Calculations on the zirconium zinc silicide Zr4ZnSi [P4/mcc, tetragonal] with DFT (r2SCAN) yield a volumetric mass density of 6.42 g/cm3, an energy relative to competing phases of 23 meV per atom, a cohesive energy E_c of 5.31 eV atom⁻¹ and an electronic DOS g(E_F) of 0.97 per eV per atom. Calculations on the cesium strontium fluoride Cs2SrF4 [I4/mmm, tetragonal] with hybrid DFT (HSE06) yield a computed direct band gap of 7.72 eV.